Crystal	System	Method	Remark	Energy of the molecule beside the bond before it reacts (relative to the free gas and the empty glass) [eV]
porous organosilica glass (SiCOH) with Me/Si = 2/3 (simulation cell: Si27C18O45H54)	reaction Si-CH3 + CH3OH → Si-OCH3 + CH4 of one molecule with one Si-CH3 bond, representative scissile bond of 1.84 Å, attacked Si center bearing 3 O and 1 C, departing C bearing 3 H and 1 Si, angled 109°, 111° and 112° from that bond	r2SCAN on r2SCAN+rVV10 geometries	not checked against measurements; the glass is a bond-switching model	-0.30
a-In2O3	reaction In-O + NH3 → In-NH2 + H-O of one molecule with one In-O bond, reacting bond 2.15 Å, picked for a low product, attacked In CN(O) = 6, leaving O CN(In) = 4, angles to the bond 95°/103°/124°	PBE0-D3(BJ) on r2SCAN+rVV10 geometries	not checked against measurements; a learned potential made the glass; the search is unsure in glasses with a metal	0.67
hydrogenated amorphous silicon carbide (SiC:H) with 42% H (modelled as Si40C44H60)	reaction Si-CH3 + H2S → Si-SH + CH4 of one molecule with one Si-CH3 bond, at one 1.89 Å bond picked as typical, with the attacked Si bonded to 4 C, and the leaving C to 3 H and 1 Si at angles of 111°, 111° and 112° to the bond	rev-vdW-DF2 on r2SCAN+rVV10 geometries	not checked against measurements; the glass is a bond-switching model	0.86
methyl-terminated OSG (SiCOH) with Me/Si = 1.0 (Si22C22O33H66 cell)	reaction Si-O + CH3OH → Si-OCH3 + H-O of one molecule with one Si-O bond, for one 1.63 Å Si–O bond selected for low transition-state energy, attacked Si coordinated by 3 O and 1 C, leaving O by 2 Si, Si–O–Si angle 132°	r2SCAN+rVV10	not checked against measurements; the glass is a bond-switching model	-0.56
hydrogenated amorphous Si network (H12Si108) in which 10% of the atoms are H	reaction Si-H + HCl → Si-Cl + H2 of one molecule with one Si-H bond, one 1.5 Å bond picked to give a low product, attacked Si with 1 H + 3 Si and leaving H with 1 Si	r2SCAN+rVV10	not checked against measurements; a learned potential made the glass; some cells of the glass have a lower form	0.17
a-Al2SiO5	reaction Al-O + HCl → Al-Cl + H-O of one molecule with one Al-O bond, for cleavage of one 1.92 Å bond selected for a low transition-state energy, where the attacked Al has 5 O neighbors and the departing O has 3 Al neighbors, with angles of 124° and 127° to the bond at that O	r2SCAN on r2SCAN+rVV10 geometries	not checked against measurements; a learned potential made the glass; the search is unsure in glasses with a metal	-0.33
a-GeSe	reaction Ge-Ge + HCl → Ge-Cl + H-Ge of one molecule with one Ge-Ge bond, at one representative 2.47 Å bond, attacked Ge coordinated to 2 Se and 2 Ge, leaving Ge coordinated to 2 Se and 2 Ge at 91°, 102° and 151° to that bond	PBE0-D3(BJ) on r2SCAN+rVV10 geometries	not checked against measurements; a learned potential made the glass	-0.40
a-Nb2O5	reaction Nb-O + HF → Nb-F + H-O of one molecule with one Nb-O bond, one typical bond, r = 2 Å, θ(Nb–O–Nb) = 163°, nearest neighbors of attacked Nb: 6 O, of leaving O: 2 Nb	r2SCAN+rVV10	not checked against measurements; a learned potential made the glass; other bonds change too; the search is unsure in glasses with a metal	-0.86
amorphous hydrogenated silicon-rich nitride (SiN:H) with 13 atomic percent hydrogen (simulation cell Si52N56H16)	reaction Si-Si + NH3 → Si-NH2 + H-Si of one molecule with one Si-Si bond, scissile homonuclear Si–Si bond of 2.43 Å, picked for low TS energy, attacked Si bound to 3 N and 1 Si, leaving Si bound to 1 H, 2 N and 1 Si at angles of 106°, 110° and 117° to the bond	rev-vdW-DF2 on r2SCAN+rVV10 geometries	not checked against measurements; the glass is a bond-switching model	-0.35
a-GeSe2	reaction Ge-Se + HBr → Ge-Br + H-Se of one molecule with one Ge-Se bond, scission of one 2.44 Å bond chosen for its low-energy product, with 2 Se around the attacked germanium and 2 Ge subtending 94° at the leaving selenium	PBE0-D3(BJ) on r2SCAN+rVV10 geometries	not checked against measurements; a learned potential made the glass	-0.25
a-Ta3N5	reaction Ta-N + H2S → Ta-SH + H-N of one molecule with one Ta-N bond, at one representative 2.09 Å Ta–N bond, attacked Ta coordinated by 5 N, leaving N by 4 Ta at 97°, 99° and 148° to that bond	rev-vdW-DF2 on r2SCAN+rVV10 geometries	not checked against measurements; a learned potential made the glass; other bonds change too; the search is unsure in glasses with a metal	1.43
amorphous Si4O5N2	reaction Si-N + H2 → Si-H + H-N of one molecule with one Si-N bond, at one 1.74 Å bond picked as typical, with the attacked Si bonded to 2 O and 2 N, and the leaving N to 3 Si at angles of 115° and 126° to the bond	r2SCAN on r2SCAN+rVV10 geometries	not checked against measurements; a learned potential made the glass	0.12
Si32C16O48H32 model of organosilicate glass (SiCOH) in which one bridge in four is CH2	reaction Si-O + CH3OH → Si-OCH3 + H-O of one molecule with one Si-O bond, for one reaction site picked to give a low-energy product, where O joining 2 Si at 135° is displaced from Si bonded to 3 O and 1 C, breaking a 1.64 Å bond	rev-vdW-DF2 on r2SCAN+rVV10 geometries	not checked against measurements; the glass is a bond-switching model	-0.39
amorphous InGaZnO4	reaction In-O + H2S → In-SH + H-O of one molecule with one In-O bond, at one 2.12 Å bond picked as typical, with the attacked In bonded to 5 O, and the leaving O to 4 In at angles of 90°, 99° and 117° to the bond	rev-vdW-DF2 on r2SCAN+rVV10 geometries	not checked against measurements; a learned potential made the glass; other bonds change too; the search is unsure in glasses with a metal	3.44
amorphous SrTiO3	reaction Sr-O + H2 → Sr-H + H-O of one molecule with one Sr-O bond, at one 2.55 Å bond picked for a low transition state, with the attacked Sr bonded to 8 O, and the leaving O to 2 Ti and 2 Sr at angles of 99°, 118° and 155° to the bond	rev-vdW-DF2 on r2SCAN+rVV10 geometries	not checked against measurements; a learned potential made the glass; other bonds change too; the search is unsure in glasses with a metal	0.38
a-SiCN:H with 21 at.% H (modeled as Si46N32C26H28)	reaction Si-N + H2 → Si-H + H-N of one molecule with one Si-N bond, single representative site, d(Si–N) = 1.81 Å, attacked Si coordination: 3 N + 1 C, leaving N coordination: 3 Si, ∠Si–N–Si = 113° and 121° to the breaking bond	r2SCAN on r2SCAN+rVV10 geometries	not checked against measurements; the glass is a bond-switching model; other bonds change too; this glass's gap and easiest reactions may be those of defects	0.67